With r²SCAN, we obtain for MgAg₂SnS₄ in P4̄2m, tetragonal a me* of 0.20 m_e.

With PBEsol+SOC, we obtain for KAg₃HfSe₄ in P4̄3m, cubic a me* of 0.25 m_e.

With PBEsol, we obtain for BaBeAsH in P3m1 a me* of 1.30 m_e.

With r²SCAN, we obtain for Na₂PbGeTe₂Se₂ in Fmm2, orthorhombic a me* of 0.44 m_e.

Calculations on Cs₂NaAlBr₃F₃ in Fmm2, orthorhombic with HSE06 yield a me* of 0.45 m_e.

With r2SCAN+D3(BJ), we obtain for Rb₂Sc₂F₄Br₃Cl in I4mm, tetragonal (remark: doubtful) a me* of 1.72 m_e.

Calculations on Rb₃AlGa₂Bi₃H₃ in R3, rhombohedral with HSE06 yield a me* of 0.04 m_e.

Calculations on Na₃LiCl₄ in Imm2, orthorhombic with PBEsol yield a me* of 0.47 m_e.